Calculated properties

According to DD-PBE0 on HSE06 geometries, a V_Si-V_Si pair in diamond cubic silicon (charge +1, spin 1/2, about C2h symmetry, nucleus: Si with 4 Si at 2.36 Å, 5.88 Å from the atom with the most spin, mean of 2 alike) (remark: the ground state is unsure; not the lowest state that a search found) has a Voronoi atomic spin population ρ of 0.008 electrons.
At the PBEsol on HSE06 geometries level, an O_C-O_C pair in 4H-silicon carbide (4H polytype, charge -1, spin 1/2, on the hexagonal site of C and the hexagonal site of C, about C1 symmetry, nucleus: Si with 1 O at 1.86 Å and 3 C at 1.92 to 1.94 Å, with the most spin) shows a Voronoi atomic spin population ρ of 0.195 electrons.
At the HSE06 level, a N_Si center in beta-silicon nitride (charge 0, spin 1/2, about C1 symmetry, nucleus: Si with 4 N at 1.71 to 1.85 Å, 2.99 Å from the atom with the most spin) shows a Voronoi atomic spin population ρ of 0.010 electrons, an integrated s spin density inside the atomic PAW sphere of 0.001 electrons, a p-orbital spin population in the atom's PAW sphere of 0.004 electrons and an integrated d spin density inside the atomic PAW sphere of 0.001 electrons.
At the HSE06 level, a Cr_Hf center in monoclinic hafnium oxide (space group #14) (charge 0, spin 1, about C1 symmetry, nucleus: Hf with 7 O at 2.03 to 2.24 Å, 3.09 Å from the atom with the most spin) shows a Voronoi atomic spin population ρ of 0.004 electrons, an integrated s spin density inside the atomic PAW sphere of 0.001 electrons, a p-orbital spin population in the atom's PAW sphere of 0.001 electrons and an integrated d spin density inside the atomic PAW sphere of 0.003 electrons.
According to HSE06, N on O's site next to P on Si's site in α-quartz SiO2 (space group P3221) (charge +1, spin 1/2, about C1 symmetry, nucleus: P with 3 O at 1.53 Å and 1 N at 1.62 Å, part of the defect, 1.62 Å from the atom with the most spin) has a Voronoi atomic spin population ρ of 0.009 electrons, an integrated s spin density inside the atomic PAW sphere of -0.005 electrons, a p-orbital spin population in the atom's PAW sphere of -0.011 electrons and an integrated d spin density inside the atomic PAW sphere of 0.012 electrons.